DFT results

1. ordered Ge0.875Si0.125O2 [Cmmm]: r2SCAN+rVV10, averaged at 300 K average hole effective mass 1.61 m₀